DFT results

tetragonal Cs6CdZnBr10 (space group #121)
functional: PBE+D3
remark: doubtful: it includes the strain energy of another functional's geometry
E_form: -1.87 eV per atom

tetragonal LiTaO3 (lithium tantalate) (space group #127)
functional: DFT-PBE
remark: doubtful: it includes the strain energy of another functional's geometry
E_form: -2.72 eV per atom
experiment: LiTaO3 (hexagonal, R3c): formation enthalpy -1419.2 kJ/mol (298 K)